First-principles data

At the PBE level, CSi<sub>3</sub> (space group C2, No. 5) shows an average distance from the C site to its 4 nearest neighbors of 1.830 Å.
At the MACE-MPA-0 (machine-learned potential) level, WTeO<sub>6</sub> (space group P4/mmm, No. 123) shows a cell volume per atom of 14.2 Å³/atom.